Simulation summary

r²SCAN, for the best-conducting or the mean polarisation predicts that LiCdIn (P-6m2) has an energy ħω_pl of the lowest plasma resonance (highest-conductivity or mean polarisation) of 9.64 eV. r²SCAN, for the best-conducting or the mean polarisation predicts that Cu2HgS3 (Imm2) has an energy ħω_pl of the lowest plasma resonance (highest-conductivity or mean polarisation) of 2.20 eV. r²SCAN, for the best-conducting or the mean polarisation gives InHf2B2 (P-6m2, no. 187) (remark: above a zero of ε1 at 1.38 eV that is too damped to count) an energy ħω_pl of the lowest plasma resonance (highest-conductivity or mean polarisation) of 17.64 eV. r²SCAN+rVV10, for the best-conducting or the mean polarisation gives SnAgSb3Te3 (R3m, no. 160) (remark: above a zero of ε1 at 0.13 eV that is too damped to count) an energy ħω_pl of the lowest plasma resonance (highest-conductivity or mean polarisation) of 15.58 eV. r²SCAN, for the best-conducting or the mean polarisation gives SrSb2SeF (I4/mmm, no. 139) an energy ħω_pl of the lowest plasma resonance (highest-conductivity or mean polarisation) of 4.08 eV. PBEsol, for the best-conducting or the mean polarisation predicts that Zr3RbC2O2 (P6_3/mmc, no. 194) (wavelength: 633, thickness: 10) has an energy ħω_pl of the lowest plasma resonance (highest-conductivity or mean polarisation) of 1.26 eV and a threshold energy for interband transitions to give ε″ = 1 (most conductive or averaged polarisation) of 1.36 eV. r²SCAN, for the best-conducting or the mean polarisation predicts that Pd2CaSr2 (R-3, no. 148) has an energy ħω_pl of the lowest plasma resonance (highest-conductivity or mean polarisation) of 6.41 eV. r²SCAN, for the best-conducting or the mean polarisation gives LuNiGa2 (Cmcm) (remark: above a zero of ε1 at 1.28 eV that is too damped to count) an energy ħω_pl of the lowest plasma resonance (highest-conductivity or mean polarisation) of 14.92 eV. r²SCAN, for the best-conducting or the mean polarisation predicts that ThAsN (I4/mmm, no. 139) (wavelength: 1064, thickness: 10) has an energy ħω_pl of the lowest plasma resonance (highest-conductivity or mean polarisation) of 2.60 eV. r²SCAN, for the best-conducting or the mean polarisation predicts that ordered Na3Hg0.5Cd0.5 (Fm-3m, no. 225) has an energy ħω_pl of the lowest plasma resonance (highest-conductivity or mean polarisation) of 7.07 eV. r²SCAN, for the best-conducting or the mean polarisation gives ZrScN2 (R-3m, no. 166) an energy ħω_pl of the lowest plasma resonance (highest-conductivity or mean polarisation) of 2.37 eV. r²SCAN, for the best-conducting or the mean polarisation predicts that Li2Hg (P6/mmm) has an energy ħω_pl of the lowest plasma resonance (highest-conductivity or mean polarisation) of 10.07 eV. PBEsol, for the best-conducting or the mean polarisation gives InMg2Li2 (R3m, no. 160) (wavelength: 300, thickness: 10) (remark: above a zero of ε1 at 1.04 eV that is too damped to count) an energy ħω_pl of the lowest plasma resonance (highest-conductivity or mean polarisation) of 10.59 eV. r²SCAN+rVV10, for the best-conducting or the mean polarisation gives BaGe (Cmcm) an energy ħω_pl of the lowest plasma resonance (highest-conductivity or mean polarisation) of 9.45 eV. r²SCAN+rVV10, for the best-conducting or the mean polarisation predicts that Pb2Ni3Lu3 (Cmcm, no. 63) (wavelength: 633, thickness: 10) has an energy ħω_pl of the lowest plasma resonance (highest-conductivity or mean polarisation) of 14.73 eV. r²SCAN+rVV10, for the best-conducting or the mean polarisation predicts that Hg4O (Pmma, no. 51) has an energy ħω_pl of the lowest plasma resonance (highest-conductivity or mean polarisation) of 0.60 eV. r²SCAN, for the best-conducting or the mean polarisation predicts that TaHfB3 (Cmcm, no. 63) (remark: above a zero of ε1 at 1.64 eV that is too damped to count) has an energy ħω_pl of the lowest plasma resonance (highest-conductivity or mean polarisation) of 23.02 eV. r²SCAN, for the best-conducting or the mean polarisation predicts that PtNiSc2 (Fm-3m, no. 225) has an energy ħω_pl of the lowest plasma resonance (highest-conductivity or mean polarisation) of 11.95 eV. r²SCAN+rVV10, for the best-conducting or the mean polarisation predicts that CdZr3C (Cmcm, no. 63) has an energy ħω_pl of the lowest plasma resonance (highest-conductivity or mean polarisation) of 16.31 eV. r²SCAN, for the best-conducting or the mean polarisation predicts that GaCuLi (P6_3/mmc, no. 194) has an energy ħω_pl of the lowest plasma resonance (highest-conductivity or mean polarisation) of 13.85 eV. PBEsol, for the best-conducting or the mean polarisation predicts that CdPd5CsS2 (P4/mmm, no. 123) (wavelength: 633, thickness: 10) has an energy ħω_pl of the lowest plasma resonance (highest-conductivity or mean polarisation) of 17.75 eV. r²SCAN, for the best-conducting or the mean polarisation gives Sc2Zr3S7 (C2/m) an energy ħω_pl of the lowest plasma resonance (highest-conductivity or mean polarisation) of 1.99 eV. r²SCAN, for the best-conducting or the mean polarisation gives InMg2B2 (P6_3/mmc, no. 194) an energy ħω_pl of the lowest plasma resonance (highest-conductivity or mean polarisation) of 4.93 eV. r²SCAN, for the best-conducting or the mean polarisation predicts that In4PtSr (Cmcm, no. 63) has an energy ħω_pl of the lowest plasma resonance (highest-conductivity or mean polarisation) of 11.41 eV. PBEsol, for the best-conducting or the mean polarisation gives InCd2Sr (P4/mmm, no. 123) (wavelength: 532, thickness: 10) an energy ħω_pl of the lowest plasma resonance (highest-conductivity or mean polarisation) of 8.50 eV. r²SCAN, for the best-conducting or the mean polarisation predicts that ThAl3C (Cmcm) (remark: above a zero of ε1 at 5.53 eV that is too damped to count) has an energy ħω_pl of the lowest plasma resonance (highest-conductivity or mean polarisation) of 14.81 eV. PBEsol, for the best-conducting or the mean polarisation gives PbTlPd (F-43m, no. 216) (wavelength: 633, thickness: 10) an energy ħω_pl of the lowest plasma resonance (highest-conductivity or mean polarisation) of 11.08 eV. r²SCAN, for the best-conducting or the mean polarisation predicts that Ga4Al6Sn (Immm) (wavelength: 633, thickness: 10) has an energy ħω_pl of the lowest plasma resonance (highest-conductivity or mean polarisation) of 15.05 eV. PBEsol, for the best-conducting or the mean polarisation predicts that Sn2Hg2Sr (I4/mmm, no. 139) (wavelength: 800, thickness: 10) has an energy ħω_pl of the lowest plasma resonance (highest-conductivity or mean polarisation) of 10.36 eV. r²SCAN, for the best-conducting or the mean polarisation predicts that Ac2RaTe3S3 (Pmmn, no. 59) (wavelength: 1064, thickness: 10) has an energy ħω_pl of the lowest plasma resonance (highest-conductivity or mean polarisation) of 2.65 eV. r²SCAN, for the best-conducting or the mean polarisation gives ordered Pd2Ga0.5Al2.5 (P-3m1, no. 164) (remark: above a zero of ε1 at 2.92 eV that is too damped to count) an energy ħω_pl of the lowest plasma resonance (highest-conductivity or mean polarisation) of 16.72 eV. r²SCAN, for the best-conducting or the mean polarisation predicts that ScOsP (Pnma) (remark: above a zero of ε1 at 0.28 eV that is too damped to count) has an energy ħω_pl of the lowest plasma resonance (highest-conductivity or mean polarisation) of 21.28 eV.